r2SCAN+rVV10 predicts that orthorhombic barium zinc phosphide Ba2ZnP2 (space group #72) has a density ρ of 4.73 g/cm^3, an energy above the lowest-energy combination of other phases of -46 meV/atom and a crystal binding energy relative to isolated atoms of 3.76 eV/atom. r2SCAN+U predicts that Sr8Mn8O21 (space group Pmm2) has a density ρ of 5.08 g/cm^3 and an energy above the lowest-energy combination of other phases of 58 meV/atom. DFT (r2SCAN) gives hexagonal yttrium platinum phosphide YPtP (space group #187) a density ρ of 9.16 g/cm^3, an energy above the lowest-energy combination of other phases of -70 meV/atom, a crystal binding energy relative to isolated atoms of 5.91 eV/atom and a DOS at the Fermi level of 0.36 per eV per atom. r2SCAN+rVV10 predicts that orthorhombic thorium diarsenide (space group #62) has a density ρ of 8.81 g/cm^3, an energy above the lowest-energy combination of other phases of -19 meV/atom, a crystal binding energy relative to isolated atoms of 5.42 eV/atom and a DOS at the Fermi level of 0.06 per eV per atom.